First-principles data

Cu1 Rb2 S4 V1 (Fddd, #70) | LAK | enthalpy of formation: -1.24 eV atom⁻¹